Computed values

Within DFT-PBEsol, CsAlS$_2$ in Ama2 is found to have a relative permittivity ε$_r$ (electronic contribution, averaged over directions) of 3.307 and an orientationally averaged refractive index in the long-wavelength limit of 1.819.